DFT results

compound, space group, functional, remark, bulk modulus B_0 [GPa]
tantalum tungsten niobium sulfide TaWNb2S8, #156, r2SCAN+D3(BJ), -, 57
intermetallic Zr2PdCu, #123, DFT-PBEsol, -, 142
intermetallic VCu3, #194, DFT-HSE06, not the ground state, 114
Al5Sb4As, #166, DFT-r2SCAN, -, 70
intermetallic LuRh2Ni, #123, PET-OMat-S (machine-learned potential), -, 155
intermetallic Ti5Pb, #65, DFT-PBEsol, -, 114
intermetallic MnCo2Mg3, #123, DFT-PBEsol, -, 85
Ti2CSb, #194, DFT-r2SCAN, -, 145